Q: What does r²SCAN+rVV10 give for SiPN$_{3}$ [P2$_{1}$]?
A: The lowest zone-center optical phonon frequency is 242 cm-1 and the highest phonon frequency at Γ with the non-analytical term correction is 1480 cm-1.

Task: estimate the r²SCAN+rVV10 result for CaAuSb [P63/mmc].
Answer: lowest zone-center optical phonon frequency -44 cm-1 and maximum zone-center phonon frequency without the nonanalytic correction 214 cm-1

Task: estimate the r2SCAN meta-GGA result for Sr$_{3}$Ni$_{7}$N$_{4}$ [Immm].
Answer: lowest zone-center optical phonon frequency -52 cm-1 and maximum zone-center phonon frequency without the nonanalytic correction 893 cm-1

Q: What does r2SCAN meta-GGA give for Zr2FeCo3 [R-3m]?
A: The lowest zone-center optical phonon frequency is 125 cm-1 and the maximum zone-center phonon frequency without the nonanalytic correction is 322 cm-1.

Task: estimate the r2SCAN meta-GGA result for Fe$_{8}$Ir [I4/mmm].
Answer: lowest zone-center optical phonon frequency 110 cm-1 and maximum zone-center phonon frequency without the nonanalytic correction 333 cm-1

Q: What does r²SCAN+rVV10 give for CuVO$_{3}$ [C2/c]?
A: The lowest zone-center optical phonon frequency is 3 cm-1 and the highest phonon frequency at Γ with the non-analytical term correction is 922 cm-1.

Q: What does r²SCAN+rVV10 give for Be$_{2}$SiO$_{4}$ [R$\bar{3}$]?
A: The lowest zone-center optical phonon frequency is 160 cm-1 and the highest phonon frequency at Γ with the non-analytical term correction is 1127 cm-1.

Task: estimate the r2SCAN meta-GGA result for Cr$_{3}$GaN [P$\bar{4}$m2].
Answer: lowest zone-center optical phonon frequency 138 cm-1 and maximum zone-center phonon frequency without the nonanalytic correction 615 cm-1